{"compound": "Ti6InSb", "space_group": "Amm2", "method": "r2SCAN", "log moment slope with log volume": 1.94, "hydrostatic bulk modulus [GPa]": 114}